{"formula": "K2PdO2", "sg": "Immm", "xc": "r²SCAN+rVV10", "remark": "or more", "electron mass in the heaviest direction [mₑ]": 50, "hole mass in the heaviest direction [mₑ]": 50}
{"formula": "ScNiAl5", "sg": "P4/mmm, no. 123", "xc": "DFT-PBEsol", "resistivity at 300 K of a square wire 8 nm wide [μΩ cm]": 20.1}
{"formula": "PbNi(CN)4", "sg": "P2/c, no. 13", "xc": "r²SCANh", "band gap by r2SCANh [eV]": 3.08}
{"formula": "CdZnGe2O6", "sg": "C2/c, no. 15", "xc": "DFT-r2SCAN", "mean electron effective mass [electron masses]": 0.29}